Calculated properties

We ran hybrid DFT (HSE06) on Ge_Si-Zn_Si in elemental silicon (charge +1, spin 3/2, about C3v symmetry, nucleus: Si with 4 Si at 2.36 Å, 6.01 Å from the atom with the most spin, mean of 3 alike) (remark: the ground state is unsure; probably depends on the cell's size; sensitive to the k-mesh; the isotropic part lacks core polarization) and found that its isotropic ²⁹Si hyperfine coupling a is -2.99 MHz and its axial ²⁹Si hyperfine coupling b (A∥ = a + 2b) is -1.64 MHz. We ran hybrid DFT (HSE06) on P_C-V_C in 4H-carborundum (4H polytype, charge +2, spin 1/2, on the quasi-cubic site of C and the quasi-cubic site of C, about C1 symmetry, nucleus: Si with 3 C at 1.84 to 1.88 Å, 3.23 Å from the atom with the most spin) (remark: the isotropic part lacks core polarization) and found that its isotropic ²⁹Si hyperfine coupling a is -92.0 MHz and its axial ²⁹Si hyperfine coupling b (A∥ = a + 2b) is -20.4 MHz. When Si_N in β-trisilicon tetranitride (charge +2, spin 1/2, on the N site with 3 Si at a mean 1.73 Å, about C1 symmetry, nucleus: Si with 1 N at 1.88 Å and 3 Si at 2.21 to 2.33 Å, part of the defect and with the most spin) is calculated with r2SCAN on HSE06 geometries (remark: the isotropic part lacks core polarization), the isotropic ²⁹Si hyperfine coupling a is -20.1 MHz and the axial ²⁹Si hyperfine coupling b (A∥ = a + 2b) is -56.5 MHz.